First-principles data

| formula | space group | theory | density ρ [g/cc] |
|---|---|---|---|
| GaAlSb2 | P-4m2 | LDA | 5.03 |